Within r2SCAN, LiNiOS [P3m1] is found to have a density of states within about 0.4 eV of the Fermi level of 0.522 states/eV per atom. Within PBE, a neutral Ti-site vacancy (site 3 of 3) in ordered Hf0.25Ti0.75Si [Pm] (32 atoms per supercell) is found to have a density of states within about 0.4 eV of the Fermi level of 0.446 states/eV per atom. Within r2SCAN, a neutral N-site vacancy (next to 2 Nb and 3 Ta) in Ta2NbN3 [P3] (36 atoms per supercell) is found to have a density of states within about 0.4 eV of the Fermi level of 0.183 states/eV per atom. HfWO4 [Pc] was studied in MS2 (remark: doubtful: the average over energy may be far from the value at the Fermi level itself, and can even change the other way), where its density of states within about 0.4 eV of the Fermi level equals 0.357 states/eV per atom. Within PBE, a neutral Ti-site vacancy (site 1 of 2) in Ti4InAlN2 [P-6m2] (32 atoms per supercell) is found to have a density of states within about 0.4 eV of the Fermi level of 0.471 states/eV per atom. A neutral Fe vacancy (site 1 of 2) in LuScFe4O8 [C2/m] (28-atom cell) was studied in PBEsol (remark: not the ground state), where its density of states within about 0.4 eV of the Fermi level equals 0.506 states/eV per atom, its spin polarisation near the Fermi level equals -50.02 %, its net spin moment of the cell equals 29.86 μB and its largest spin moment on one atom equals 3.542 μB. Neutral antisite As on the Si sublattice in FeSiAs [F-43m] (24 atoms per supercell) was studied in PBE, where its density of states within about 0.4 eV of the Fermi level equals 0.693 states/eV per atom. Y2AlIn5 [I4/mmm] was studied in PBE, where its density of states within about 0.4 eV of the Fermi level equals 0.424 states/eV per atom, its shear modulus (Hill average) equals 26.15 GPa, its Young's modulus (Hill average) equals 67.86 GPa, its highest zone-centre vibration of the computed cell equals 195.8 cm⁻¹, its energy of mixing from YAl3 and YIn3 in the Pm-3m structure equals 29.43 meV/atom and its Poisson's ratio (Hill average) equals 0.297. GeSb2Se4 [R-3m] was studied in BLYP, where its density of states within about 0.4 eV of the Fermi level equals 0.427 states/eV per atom. A Sn atom occupying a C lattice site (site 2 of 3) in SiC [C2] (on 1 of 15 sublattice sites) was studied in PBE+D3 (remark: doubtful: the average over energy may be far from the value at the Fermi level itself, and can even change the other way), where its density of states within about 0.4 eV of the Fermi level equals 0.129 states/eV per atom. Within WC, an As atom occupying a Te lattice site (3-fold site) in a sheet of GeIn2Te4 (on 1 of 16 sublattice sites) is found to have a density of states within about 0.4 eV of the Fermi level of 0.308 states/eV per atom. Within PBEsol, ThRu2Ge2 [I4/mmm] is found to have a density of states within about 0.4 eV of the Fermi level of 0.487 states/eV per atom. Neutral antisite Si on the Ni sublattice (site 1 of 2) in delta-Ni2Si (24 atoms per supercell) was studied in MS2, where its density of states within about 0.4 eV of the Fermi level equals 0.398 states/eV per atom. Within PW91, a W atom occupying a Ta lattice site (site 2 of 3) in VTa3Si4 [Pmm2] (x_W = 16.7%) is found to have a density of states within about 0.4 eV of the Fermi level of 0.471 states/eV per atom. Within PBE, a Bi atom occupying a Sn lattice site in zeta′-Au5Sn (on 1 of 4 sublattice sites) (remark: doubtful) is found to have a density of states within about 0.4 eV of the Fermi level of 0.276 states/eV per atom. Within rev-vdW-DF2, rock-salt HfN is found to have a density of states within about 0.4 eV of the Fermi level of 0.295 states/eV per atom.